According to HISS, F on O's site in amorphous InGaZnO4 (at an O site originally bonded to Ga at 1.89 Å, Zn at 1.95 Å, In at 2.12 Å) (remark: a learned potential made the glass; not checked against measurements; one site in one model) has a (+1/-1) defect level below the bottom of the conduction band of -1.18 eV.

At the ωB97M-V/C-PCM//B3LYP-D4 level, the aqueous cleavage of the Si-Si bond of SiH2-Si on an edge of a ten-atom cage cut from silicon and capped with H, as on a (100) face (a cluster model of silicon) by OH⁻ (3 further explicit waters, etchant at 1 mol/L, associative path) (remark: this method missed its lab check) shows a Gibbs free energy of the reactant complex relative to the separated reactants at 25 °C of 38.4 kJ/mol, a Gibbs free energy change at 25 °C from the separated reactants to transition state 1 (Si-O bond-forming step) of 45.2 kJ/mol, a G(first intermediate, adduct) − G(separated reactants) at 25 °C of 15.2 kJ/mol, a free energy of the second transition state (Si–Si bond breaking) with respect to the isolated reactants at 25 °C of 42.6 kJ/mol, a Gibbs free energy of the second intermediate (bond cleaved, new group on the central atom) relative to the separated reactants at 25 °C of 9.6 kJ/mol and a ΔG‡ for H transfer via TS3 measured from the separated reactants at 25 °C of 25.8 kJ/mol.